Crystal  Space group  Case  Method  Remark  Result
splitting of the germanium–hydrogen bond of GeH(SiH3)2–H (a cluster mimicking SiGe) by the NH2O⁻ anion in water  -  1 M etchant, +3 explicit H2O, direct reaction, no adduct formed  PBE0-D3(BJ)/SMD//B3LYP-D4  this method missed its lab check; the change with temperature is unreliable; ωB97M-V's barriers for Ge and SiGe are far above those from measured etch rates  log10 of the Eyring rate per bond in s⁻¹ (80 °C, 1 mol/L of etchant) -6.8
silylated a-SiO2 (OSiMe3: 2.1 nm⁻², OH: 2.1 nm⁻²)  -  etch step (*O)3Si(OSi(CH3)3) + HCl(g) → (*O)3SiCl + Si(CH3)3(OH)(g) (HCl replacing OSi(CH3)3), four-coordinate Si site, Si-O = 1.59/1.61/1.65/1.65 Å in the initial state, 1.59 Å bond dissociates, 1.45 nm² periodic cell  HSE06-D3(BJ)//r²SCAN+rVV10  not checked against measurements; one patch of a glass that a learned potential made; one site of one small amorphous model  adsorption energy before reaction (negative if bound) -0.41 eV; reaction energy (from the separated reactants to the separated products) 0.65 eV; reaction energy (from the separated reactants to the adsorbed products, before desorption) 0.15 eV; desorption energy of the gaseous product 0.50 eV
2H polytype of WSe2 (P63/mmc) with oxygen replacing 6.25% of the selenium (2.0×10²¹ dopant atoms per cm³)  -  layered crystal in bulk form, neutral dopant superlattice, r2SCAN+rVV10 cell parameters of the undoped host, SOC excluded  LAK on r²SCAN+rVV10 geometries  not checked against measurements  shift on doping of the lowest level into which the conduction band edge splits -0.065 eV; spectral weight of the lowest level into which the conduction band edge splits 8 %; shift on doping of the second-lowest level into which the conduction band edge splits 0.074 eV; spectral weight of the second-lowest level into which the conduction band edge splits 51 %; shift on doping of the third-lowest level into which the conduction band edge splits 0.154 eV; spectral weight of the third-lowest level into which the conduction band edge splits 14 %
second intermediate in the aqueous cleavage of the B-N bond of B(NH2)2-NHB(NH2)2 (a cluster model of boron nitride) by HF with H3O⁺  -  3 further explicit waters, etchant at 1 mol/L, its parts already together, associative path; at this point: adduct  B3LYP-D4/C-PCM  -  B-N distance (bond to the leaving group) 1.483 Å; B-F distance (new bond) 1.420 Å; angle between the new bond and the bond to the leaving group 114 degrees
amorphous Ga-Zn oxide (Ga:Zn = 1:5)  -  O atom (bonded to 1 Ga and 3 Zn; to 1 Ga and 2 Zn without the defect; 3.87 Å from the defect) at an O vacancy holding one H (charge +1; as H on metal; the missing O was bonded to 1 Ga and 3 Zn; nearest metals Ga at 1.8 Å, Zn at 2.1 Å, Zn at 2.6 Å, Zn at 2.8 Å and Ga at 3.2 Å)  r2SCAN meta-GGA  such values missed their lab check; a learned potential made the glass  quadrupole coupling C_Q of ¹⁷O 4.40 MHz; field-gradient asymmetry η 0.34
β-Ga2O3  C2/m  P on O's site, on the O site with 4 Ga neighbours at a mean 2.01 Å, and after taking an electron on the O site with 3 Ga neighbours at a mean 1.87 Å, net spin 0 μB at charge +7 and 1 μB at charge +6  DD-r²SCAN  it has rearranged away from the named sites; the same atoms are lower as another defect; one charge is never the lowest (negative U); an unsure charge correction; one vibration describes it poorly; the host also self-traps holes; such barriers missed their lab check, and real ones can be far lower  classical capture barrier from the configuration-coordinate curves (hole capture at charge +6) 0.04 eV
reaction N2H4* → 2 NH2* on Ru(0001) precovered with 2.9 tmm per nm²  -  1.02 nm² cell, tmm: trimethylenemethane  optB88-vdW//rev-vdW-DF2  the same calculation in rev-vdW-DF2 missed its lab check on clean surfaces' barriers  activation barrier from the adsorbed reactant 0.33 eV; reverse activation barrier from the separately adsorbed products 2.10 eV; energy of the transition state less that on the clean surface, both relative to the gas 1.16 eV
alpha-gallium nitride  -  Cd_Ga-Fe_Ga, charge 0, spin 2, about C1 symmetry, nucleus: Ga with 4 N at 1.93 to 1.98 Å, 3.18 Å from the atom with the most spin  PBEsol on HSE06 geometries  -  quadrupole coupling eQVzz/h of ⁶⁹Ga 12.8 MHz; net spin on the atom (in its Voronoi cell) 0.013 electrons
a-InGaZnO (In:Ga:Zn = 1:3:6)  -  O atom (bonded to 4 Zn at 1.97 to 2.07 Å), non-defective cell, melt-quench realization 7  r2SCAN meta-GGA  such values missed their lab check; a learned potential made the glass  quadrupole coupling C_Q of ¹⁷O 1.97 MHz; field-gradient asymmetry η 0.87
a-InGaZnO (In:Ga:Zn = 1:2:1)  -  Ga atom (bonded to 5 O; to 4 O without the defect; 3.11 Å from the defect) at interstitial H (charge -1; as a hydroxyl; nearest metals Ga at 2.3 Å, Ga at 2.3 Å, Zn at 2.8 Å, Zn at 3.0 Å and In at 3.0 Å)  r2SCAN meta-GGA  not checked against measurements; a learned potential made the glass; metals trap two of the electrons, and in HSE06 such forms are almost never as stable as charge +1; includes a lasting rearrangement of the glass; without the cell's charged background, about 0.2 eV higher per unit of positive charge; with the core hole its sign may differ  initial-state Ga 1s binding-energy shift (relative to its element's mean in the defect-free film) -0.04 eV; initial-state Ga 1s binding-energy shift (relative to the same atom without the defect) -0.20 eV
a-In-Ga-O (cation ratio In:Ga = 1:2)  -  O atom (bonded to 1 In and 2 Ga; 2.67 Å from the defect) at an O vacancy holding two H (charge +2; as one H on metal and a hydroxyl; the missing O was bonded to 2 In and 1 Ga; nearest metals Ga at 1.9 Å, In at 2.3 Å, In at 2.4 Å, In at 3.4 Å and Ga at 3.5 Å)  HSE06 on r²SCAN geometries  such values missed their lab check; a learned potential made the glass; includes a lasting rearrangement of the glass  quadrupole coupling C_Q of ¹⁷O 5.78 MHz
(benzene)(1,3-cyclohexadiene)ruthenium adsorbed on bare Cu2O(111)  -  coverage 0.81 per nm², intact  RPBE-D3//r²SCAN+rVV10  not checked against measurements; partly dissociated, with a bond stretched by over 18%; the surface is metastable, as it has a lower form  adsorption energy (negative if bound) -2.39 eV
ordered Hf0.5Zr0.5O2  Pc  F_O-Sc_Hf, polar orthorhombic phase, Hf and Zr in alternate (001) planes, charge -1, spin 1/2, on the O site with 2 Hf and 1 Zr at a mean 2.11 Å, about C1 symmetry, nucleus: F with 1 Sc at 2.13 Å, 1 Hf at 2.24 Å and 1 Zr at 2.34 Å, part of the defect, 2.34 Å from the atom with the most spin  HSE06 hybrid DFT  in a test radical the isotropic part was over 25% off the all-electron value  isotropic ¹⁹F hyperfine coupling a 34.8 MHz; axial ¹⁹F hyperfine coupling b (A∥ = a + 2b) 5.09 MHz
amorphous Ta3N5 network  -  reaction Ta-N + NH3 → Ta-NH2 + H-N of one molecule with one Ta-N bond, single representative site, r(Ta–N) = 2.04 Å, 6 N on the attacked Ta, 4 Ta on the leaving N, angles to the bond 99°/112°/127°  rev-vdW-DF2 on r²SCAN+rVV10 geometries  barely checked against measurements; a learned potential made the glass; other bonds change too; probably about 0.2 eV too low, to judge by coupled cluster on molecules; the search is unsure in glasses with a metal; includes the molecule's move from another atom, where it may react more easily; the attacked bond doesn't fully break  activation barrier (from the molecule's lowest state beside the bond) 3.30 eV
Mo2N  I41/amd  free-standing 1.19 nm thick (001) film, 18 atomic layers, 300 K, current along the less conductive in-plane <100> axis  RPBE on rescaled r²SCAN geometries  not checked against measurements  ballistic conductance per width (Fermi level shifted by -0.2 eV) 8.61 G₀/nm; ballistic conductance per width (Fermi level shifted by -0.1 eV) 8.05 G₀/nm; ballistic conductance per width (Fermi level shifted by +0.1 eV) 5.75 G₀/nm; ballistic conductance per width (Fermi level shifted by +0.2 eV) 6.84 G₀/nm
monoclinic zirconia  P21/c  Ga_Zr defect, charge +2, spin 3/2, about C1 symmetry, nucleus: O with 2 Zr at 2.05 to 2.11 Å and 1 O at 2.30 Å, 3.07 Å from the atom with the most spin  HSE06 hybrid DFT  a lower, rearranged state exists  principal ¹⁷O hyperfine value (smallest in size) 17.1 MHz; principal ¹⁷O hyperfine value (middle in size) 17.9 MHz; principal ¹⁷O hyperfine value (largest in size) -83.0 MHz; core-polarization part of the isotropic ¹⁷O hyperfine coupling 28.9 MHz